Simulation summary

1. NbMoS₃Se, two-dimensional structure: r2SCAN (remark: doubtful) WF 6.1 eV
2. NbMoTe₄, two-dimensional structure, +2% in-plane biaxial strain: LDA WF 5.3 eV
3. NbSSe, two-dimensional structure: PBEsol (remark: doubtful) WF 5.9 eV
4. CuSn₃O₄, two-dimensional structure: revPBE (remark: doubtful) WF 4.5 eV
5. MoReS4, sheet, +1.6% biaxial strain in its plane: optB88-vdW WF 4.7 eV
6. ordered HfSe₁.₅Te₀.₅, two-dimensional structure, +1.6% in-plane biaxial strain: PBEsol (remark: doubtful) WF 5.0 eV
7. TiOCl, two-dimensional structure, +2.4% in-plane biaxial strain: PBEsol WF 5.2 eV
8. HfMo₂Se₅Te, two-dimensional structure: PBEsol WF 5.0 eV